Simulation summary

| formula | space group | system | functional | remark | result | experiment |
|---|---|---|---|---|---|---|
| Ta2Co | I4/mcm | - | TPSS | - | theoretical band gap 0.00 eV | band gap 0 eV (C16, a metal, no gap) |
| Ni6Cu2C | Fm-3m | - | HSE06 hybrid DFT | - | lowest optical phonon at the zone centre (negative if imaginary) 127.1 cm⁻¹ | - |
| Ra2ZnWO6 | Fm-3m | - | HSE06 hybrid DFT | - | mean electron effective mass 1.30 electron masses | - |
| Lu2OSeF2 | R-3m | ε_biax = -2% in the (11-20) plane | SevenNet-l3i5 (machine-learned potential) | - | volume 14.5 Å³ per atom | - |
| Ge2As2S2Te3 | R3m | - | OFR2 | - | mean electron effective mass 0.18 electron masses | - |
| ilmenite zinc tin trioxide | - | uniaxial strain ∥ [0001]: +2.4% | HSE06 hybrid DFT | - | mean transverse strain -0.457 % | - |
| SrAl2HfO6 | R3 | - | MACE-MPA-0 (machine-learned potential) | without LO-TO splitting | highest zone-center phonon frequency 713 cm⁻¹ | - |
| TiRe3S5Te3 | P3m1 | - | HSE06+D3(BJ) | - | density of states within about 0.4 eV of the Fermi level 0.531 states/eV per atom | - |